Computed values

crystal, space group, functional, result
tetragonal Pr₂Fe₂O₃S₂, I4/mmm, r2SCAN, conduction-band density-of-states effective mass 15 m0; effective density of states in the conduction band at room temperature 1.4e+21 cm⁻³; CB1–CB2 separation within the CBM spin channel 0.54 eV; hole effective mass m_h* 5.7 m0; m_dh* 7.0 m0; valence band effective density of states N_v at room temperature 4.6e+20 cm⁻³
orthorhombic Ba₄FeTaO₈, Cmmm, r2SCAN+U, conduction-band density-of-states effective mass 5.5 m0; effective density of states in the conduction band at room temperature 3.2e+20 cm⁻³; CB1–CB2 separation within the CBM spin channel 0.29 eV; hole effective mass m_h* 12 m0; m_dh* 12 m0; valence band effective density of states N_v at room temperature 1e+21 cm⁻³
CoP2O6, C2/c, r2SCAN+U, conduction-band density-of-states effective mass 21 m0; effective density of states in the conduction band at room temperature 2.3e+21 cm⁻³; CB1–CB2 separation within the CBM spin channel 0.00 eV; hole effective mass m_h* 17 m0; m_dh* 10 m0; valence band effective density of states N_v at room temperature 8.5e+20 cm⁻³
monoclinic Na₂Sc₂ZrS₆, C2/m, r2SCAN, conduction-band density-of-states effective mass 1.9 m0; effective density of states in the conduction band at room temperature 6.6e+19 cm⁻³; energy separation to the next conduction band 0.26 eV; hole effective mass m_h* 0.69 m0; m_dh* 1.9 m0; valence band effective density of states N_v at room temperature 6.4e+19 cm⁻³
monoclinic FrCuAu₂S₂, C2/m, r2SCAN+rVV10, conduction-band density-of-states effective mass 0.41 m0; effective density of states in the conduction band at room temperature 6.7e+18 cm⁻³; energy separation to the next conduction band 1.18 eV; hole effective mass m_h* 0.59 m0; m_dh* 0.65 m0; valence band effective density of states N_v at room temperature 1.3e+19 cm⁻³
orthorhombic Rb₂CdI₂Cl₂, Ama2, r2SCAN+rVV10, conduction-band density-of-states effective mass 0.47 m0; effective density of states in the conduction band at room temperature 8.1e+18 cm⁻³; energy separation to the next conduction band 0.89 eV; hole effective mass m_h* 13 m0; m_dh* 12 m0; valence band effective density of states N_v at room temperature 1e+21 cm⁻³
orthorhombic TiSi₂O₆, Pbca, r2SCAN, conduction-band density-of-states effective mass 10 m0; effective density of states in the conduction band at room temperature 8e+20 cm⁻³; energy separation to the next conduction band 0.00 eV; hole effective mass m_h* 4.9 m0; m_dh* 4.2 m0; valence band effective density of states N_v at room temperature 2.2e+20 cm⁻³
monoclinic LiAg₂PaS₄, P2/m, r2SCAN, conduction-band density-of-states effective mass 6.1 m0; effective density of states in the conduction band at room temperature 3.8e+20 cm⁻³; energy separation to the next conduction band 0.00 eV; hole effective mass m_h* 0.58 m0; m_dh* 0.72 m0; valence band effective density of states N_v at room temperature 1.5e+19 cm⁻³
tetragonal Cm₂Ti₂O₅S₂, I4/mmm, r2SCAN, conduction-band density-of-states effective mass 2.1 m0; effective density of states in the conduction band at room temperature 7.8e+19 cm⁻³; CB1–CB2 separation within the CBM spin channel 0.02 eV; hole effective mass m_h* 0.87 m0; m_dh* 2.5 m0; valence band effective density of states N_v at room temperature 1e+20 cm⁻³
RbRhH4, P-1, r2SCAN, conduction-band density-of-states effective mass 1.9 m0; effective density of states in the conduction band at room temperature 6.4e+19 cm⁻³; energy separation to the next conduction band 0.82 eV; hole effective mass m_h* 1.7 m0; m_dh* 9.3 m0; valence band effective density of states N_v at room temperature 7.2e+20 cm⁻³
CsNaNp2Cl8, C2/m, r2SCAN+rVV10, conduction-band density-of-states effective mass 9.5 m0; effective density of states in the conduction band at room temperature 7.3e+20 cm⁻³; CB1–CB2 separation within the CBM spin channel 0.00 eV; energy separation to the opposite-spin conduction band minimum 0.76 eV; hole effective mass m_h* 8.3 m0; m_dh* 4.7 m0
triclinic C₂₆H₂₆N₂S₄, P1, r2SCAN+rVV10, conduction-band density-of-states effective mass 1.9 m0; effective density of states in the conduction band at room temperature 6.6e+19 cm⁻³; energy separation to the next conduction band 0.97 eV; hole effective mass m_h* 1.9 m0; m_dh* 2.7 m0; valence band effective density of states N_v at room temperature 1.1e+20 cm⁻³
tetragonal AgCu₂TaS₄, I4̄2m, r2SCAN, conduction-band density-of-states effective mass 0.59 m0; effective density of states in the conduction band at room temperature 1.1e+19 cm⁻³; energy separation to the next conduction band 0.53 eV; hole effective mass m_h* 0.83 m0; m_dh* 1.3 m0; valence band effective density of states N_v at room temperature 3.7e+19 cm⁻³
rhombohedral NiTcF₆, R3̄, r2SCAN+U, conduction-band density-of-states effective mass 16 m0; effective density of states in the conduction band at room temperature 1.6e+21 cm⁻³; CB1–CB2 separation within the CBM spin channel 0.01 eV; energy separation to the opposite-spin conduction band minimum 0.66 eV; hole effective mass m_h* 11 m0; m_dh* 10 m0
rhombohedral CaFeTi(PO₄)₃, R3c, r2SCAN+U, conduction-band density-of-states effective mass 20 m0; effective density of states in the conduction band at room temperature 2.2e+21 cm⁻³; CB1–CB2 separation within the CBM spin channel 0.05 eV; hole effective mass m_h* 2.2 m0; m_dh* 2.5 m0; valence band effective density of states N_v at room temperature 9.9e+19 cm⁻³
monoclinic AgScSe₂, Cm, r2SCAN, conduction-band density-of-states effective mass 1.6 m0; effective density of states in the conduction band at room temperature 5.3e+19 cm⁻³; energy separation to the next conduction band 0.00 eV; hole effective mass m_h* 0.50 m0; m_dh* 1.0 m0; valence band effective density of states N_v at room temperature 2.6e+19 cm⁻³
orthorhombic SbI₂Cl, Imm2, r2SCAN+rVV10, conduction-band density-of-states effective mass 1.5 m0; effective density of states in the conduction band at room temperature 4.4e+19 cm⁻³; energy separation to the next conduction band 1.22 eV; hole effective mass m_h* 1.0 m0; m_dh* 3.9 m0; valence band effective density of states N_v at room temperature 1.9e+20 cm⁻³
monoclinic Tb(SO₄)(OH), P2₁/c, r2SCAN, conduction-band density-of-states effective mass 2.6 m0; effective density of states in the conduction band at room temperature 1e+20 cm⁻³; energy separation to the next conduction band 0.00 eV; hole effective mass m_h* 8.3 m0; m_dh* 6.3 m0; valence band effective density of states N_v at room temperature 3.9e+20 cm⁻³
CsTiBr3, C2/m, r2SCAN+U+rVV10, conduction-band density-of-states effective mass 14 m0; effective density of states in the conduction band at room temperature 1.3e+21 cm⁻³; CB1–CB2 separation within the CBM spin channel 0.00 eV; hole effective mass m_h* 14 m0; m_dh* 10 m0; valence band effective density of states N_v at room temperature 8e+20 cm⁻³
tetragonal Cs₂SrCaSb₂, P4̄m2, r2SCAN+rVV10, conduction-band density-of-states effective mass 0.31 m0; effective density of states in the conduction band at room temperature 4.4e+18 cm⁻³; energy separation to the next conduction band 0.13 eV; hole effective mass m_h* 3.7 m0; m_dh* 7.5 m0; valence band effective density of states N_v at room temperature 5.2e+20 cm⁻³
Rb2TcI2Cl4, I4/mmm, r2SCAN+rVV10, conduction-band density-of-states effective mass 14 m0; effective density of states in the conduction band at room temperature 1.3e+21 cm⁻³; CB1–CB2 separation within the CBM spin channel 0.00 eV; hole effective mass m_h* 1.5 m0; m_dh* 3.0 m0; valence band effective density of states N_v at room temperature 1.3e+20 cm⁻³
monoclinic RbAgHCl₃, C2/m, r2SCAN+rVV10, conduction-band density-of-states effective mass 0.71 m0; effective density of states in the conduction band at room temperature 1.5e+19 cm⁻³; energy separation to the next conduction band 1.03 eV; hole effective mass m_h* 1.8 m0; m_dh* 2.4 m0; valence band effective density of states N_v at room temperature 9.3e+19 cm⁻³
monoclinic K₃Pr₂SmSe₆, C2/m, r2SCAN+rVV10, conduction-band density-of-states effective mass 1.3 m0; effective density of states in the conduction band at room temperature 3.9e+19 cm⁻³; energy separation to the next conduction band 0.36 eV; hole effective mass m_h* 0.75 m0; m_dh* 1.4 m0; valence band effective density of states N_v at room temperature 4.1e+19 cm⁻³
tetragonal LaOS, I4/mmm, r2SCAN, conduction-band density-of-states effective mass 1.0 m0; effective density of states in the conduction band at room temperature 2.5e+19 cm⁻³; energy separation to the next conduction band 0.33 eV; hole effective mass m_h* 1.1 m0; m_dh* 1.7 m0; valence band effective density of states N_v at room temperature 5.8e+19 cm⁻³